Simulation summary

We ran r2SCAN on tetragonal chromium nitride Cr3N2 (I4/mmm, #139) and found that its field gradient Vzz (N) is -0.14 ×10²¹ V/m², its field gradient's asymmetry (N) is 0.00, its quadrupole coupling size (N) is 0.068 MHz and its highest NQR line (N) is 0.051 MHz.

When rhombohedral Ba-Sr-Pd-Cu compound BaSrPdCu (R3m, #160) is calculated with r²SCAN+rVV10, the field gradient Vzz (Cu) is 6.21 ×10²¹ V/m², the field gradient's asymmetry (Cu) is 0.00, the quadrupole coupling size (Cu) is 33.0 MHz and the highest NQR line (Cu) is 16.5 MHz.

We ran r2SCAN on tetragonal zirconium ruthenium rhodium boride ZrRu2RhB (P4/mmm, #123) and found that its field gradient Vzz (Zr) is -1.05 ×10²¹ V/m², its field gradient's asymmetry (Zr) is 0.00, its quadrupole coupling size (Zr) is 4.49 MHz, its highest NQR line (Zr) is 1.35 MHz, its field gradient Vzz (Ru) is -6.73 ×10²¹ V/m² and its field gradient's asymmetry (Ru) is 0.86.

When CsPbHoCl6 (P312) is calculated with r²SCAN+rVV10, the field gradient Vzz (Cl) is -3.93 ×10²¹ V/m², the field gradient's asymmetry (Cl) is 0.66, the quadrupole coupling size (Cl) is 7.77 MHz and the highest NQR line (Cl) is 4.16 MHz.

We ran r2SCAN on monoclinic titanium niobium indium carbide Ti2Nb4In3C3 (C2/c, #15) and found that its field gradient Vzz (Ti) is 1.74 ×10²¹ V/m², its field gradient's asymmetry (Ti) is 0.20, its quadrupole coupling size (Ti) is 10.4 MHz and its highest NQR line (Ti) is 2.21 MHz.

We ran r2SCAN on orthorhombic La-Ni-Cu compound LaNi3Cu (Imma, #74) and found that its field gradient Vzz (La) is -1.11 ×10²¹ V/m², its field gradient's asymmetry (La) is 0.18, its quadrupole coupling size (La) is 5.51 MHz, its highest NQR line (La) is 1.18 MHz, its field gradient Vzz (Cu) is -6.57 ×10²¹ V/m² and its field gradient's asymmetry (Cu) is 0.28.

When tetragonal Hf-Ni-Zn compound Hf4NiZn3 (P4/mmm, #123) is calculated with r2SCAN, the field gradient Vzz (Ni) is -1.64 ×10²¹ V/m², the field gradient's asymmetry (Ni) is 0.00, the quadrupole coupling size (Ni) is 6.42 MHz and the highest NQR line (Ni) is 3.21 MHz.

When MnNi3Al4 (Pmmm) is calculated with r2SCAN, the field gradient Vzz (Mn) is 2.05 ×10²¹ V/m², the field gradient's asymmetry (Mn) is 0.90, the quadrupole coupling size (Mn) is 16.4 MHz and the highest NQR line (Mn) is 4.40 MHz.

We ran r2SCAN on orthorhombic Y-Ti-Sn compound Y2Ti3Sn4 (Pnma, #62) and found that its field gradient Vzz (Y) is -1.26 ×10²¹ V/m² and its field gradient's asymmetry (Y) is 0.71.

When monoclinic sodium strontium protactinium sulfide Na3Sr2PaS6 (C2/m, #12) is calculated with r²SCAN+rVV10, the field gradient Vzz (Sr) is 2.72 ×10²¹ V/m², the field gradient's asymmetry (Sr) is 0.20, the quadrupole coupling size (Sr) is 20.1 MHz, the highest NQR line (Sr) is 3.34 MHz, the field gradient Vzz (Pa) is -4.37 ×10²¹ V/m² and the field gradient's asymmetry (Pa) is 0.40.

We ran r²SCAN+rVV10 on monoclinic Sc2Gd2BI5 (C2/m, #12) and found that its field gradient Vzz (Gd) is 11.4 ×10²¹ V/m², its field gradient's asymmetry (Gd) is 0.63, its quadrupole coupling size (Gd) is 350 MHz, its highest NQR line (Gd) is 186 MHz, its field gradient Vzz (Sc) is -2.77 ×10²¹ V/m² and its field gradient's asymmetry (Sc) is 0.51.

We ran r2SCAN on orthorhombic calcium silver germanide CaAg4Ge2 (Cmmm, #65) and found that its field gradient Vzz (Ca) is 0.62 ×10²¹ V/m², its field gradient's asymmetry (Ca) is 0.19, its quadrupole coupling size (Ca) is 0.613 MHz, its highest NQR line (Ca) is 0.131 MHz, its field gradient Vzz (Ge) is 5.92 ×10²¹ V/m² and its field gradient's asymmetry (Ge) is 0.01.

We ran r2SCAN on trigonal BaSiTeO6 (P312, #149) and found that its field gradient Vzz (Te) is 2.93 ×10²¹ V/m², its field gradient's asymmetry (Te) is 0.00, its field gradient Vzz (O) is 10.1 ×10²¹ V/m², its field gradient's asymmetry (O) is 0.62, its quadrupole coupling size (O) is 6.26 MHz and its highest NQR line (O) is 1.76 MHz.

When SrPt2SnGe (P4/nmm) is calculated with r2SCAN, the field gradient Vzz (Sr) is 1.89 ×10²¹ V/m², the field gradient's asymmetry (Sr) is 0.00, the quadrupole coupling size (Sr) is 14.0 MHz, the highest NQR line (Sr) is 2.33 MHz, the field gradient Vzz (Sn) is -13.2 ×10²¹ V/m² and the field gradient's asymmetry (Sn) is 0.00.

When Zr5Ru6Ga (Immm) is calculated with r2SCAN, the field gradient Vzz (Ga) is 0.43 ×10²¹ V/m², the field gradient's asymmetry (Ga) is 0.68, the quadrupole coupling size (Ga) is 1.77 MHz and the highest NQR line (Ga) is 0.948 MHz.

When cubic palladium arsenide PdAs2 (Pa-3, #205) is calculated with r2SCAN, the field gradient Vzz (As) is 5.39 ×10²¹ V/m², the field gradient's asymmetry (As) is 0.00, the quadrupole coupling size (As) is 40.5 MHz and the highest NQR line (As) is 20.3 MHz.